DFT results

NiAs-type titanium monosulfide(10-10) surface, film thickness 5.5 Å by DFT-PBEsol -> DOS within ~0.2 eV of EF 0.636 states/eV per atom
CdSnSb2 (space group R3m), Bi substituting for Sn, 1 in 7 by DFT-r2SCAN -> DOS within ~0.4 eV of EF 0.217 states/eV per atom
trigonal indium gallium antimonide InGaSb2(11-20) surface (space group P3m1), film thickness 8.9 Å by DFT-PBEsol -> mean nearest-neighbor separation 2.680 Å, film thickness (nucleus to nucleus) 7.538 Å, closest atom–atom distance 2.614 Å
monoclinic titanium molybdenum silicide Ti3MoSi4 (space group Pm), substitutional tin impurity at the silicon site (Sn_Si) (site 4 of 4), doped with 6.25% tin by DFT-PBEsol -> lattice parameter along the a axis 4.967 Å, unit-cell parameter b 3.686 Å, c-axis lattice parameter 6.389 Å, ⟨dNN⟩ (dopant site, 9-fold coordination) 2.686 Å, relative variation of the volume per atom 2.331 %
monoclinic HfSnGe4Si2O16 (space group C2/m) by DFT-PBE (remark: doubtful: it includes the strain energy of another functional's geometry) -> mixing energy relative to SnGe2SiO8 and HfGe2SiO8 in the P2/m structure 3.698 meV atom⁻¹
2H-tin disulfide (space group P-3m1), free-standing 2D crystal, 1 layer thick by PET-OMAD-S (machine-learned potential) (remark: doubtful: it includes the strain energy of another functional's geometry) -> E_f -0.43 eV per atom
rhombohedral In2PAs (space group R3m) by DFT-r2SCAN -> volume per atom 27.1 A^3/atom
Ca4SiGe (space group P4/mmm), (101) surface, 8.2 Å film by DFT-PBEsol -> calculated electronic band gap 0.76 eV